Simulation summary

1. rhombohedral Mn3Na2Cl8 (R-3m): r²SCAN+U valence-band hole effective mass within the ab plane 2.5 m0
2. monoclinic V2BaO6 (C2/m): r2SCAN hole eff. mass (b direction) 7.2 m0, mh* (2° from a) 8.8 m0, mh at 2° to the (001) plane normal 16 m0
3. monoclinic AlNaH3BP2O10 (C2/c): r2SCAN mh at 2° to the (001) plane normal 5.5 m0, hole eff. mass (b direction) 8.0 m0, mh* (2° from a) 20 m0
4. monoclinic SnGe2O6 (C2/c): r2SCAN mh at 2° to the (001) plane normal 1.9 m0, hole eff. mass (b direction) 5.3 m0, mh* (2° from a) 11 m0
5. monoclinic Ag5LuBa2S6 (C2/m): r2SCAN hole eff. mass (b direction) 0.60 m0, hole effective mass mh* at 22° from [001] 1.2 m0, mh* at 14° from [101] 2.6 m0
6. monoclinic NaHIBr (Cm): r²SCAN+rVV10 mh* (11° from a) 1.1 m0, hole eff. mass (b direction) 2.1 m0, mh at 11° to the (001) plane normal 5.6 m0
7. Cs3TiF7 (P4/mbm): r2SCAN valence-band hole effective mass within the ab plane 2.3 m0
8. tetragonal Tm4Na5Si4O16F (I-4): r2SCAN valence-band hole effective mass within the ab plane 20 m0, hole effective mass along c 4.2 m0
9. orthorhombic CmSeI (Pmmn): r²SCAN+rVV10 hole eff. mass (b direction) 0.30 m0, mh* (∥ a) 1.3 m0, hole effective mass along c 3.3 m0
10. monoclinic ScLiRbBr5 (C2/c): r²SCAN+rVV10 hole eff. mass (b direction) 3.3 m0, mh* (∥ a) 3.7 m0, hole effective mass mh* normal to the (001) plane 7.1 m0
11. trigonal Sn2CaCs3Br9 (P-3m1): r²SCAN+rVV10 valence-band hole effective mass within the ab plane 0.65 m0, hole effective mass along c 0.44 m0
12. monoclinic C19H18O (C2): r²SCAN+rVV10 mh at 8° to the (001) plane normal 3.3 m0, hole eff. mass (b direction) 7.1 m0, mh* (8° from a) 16 m0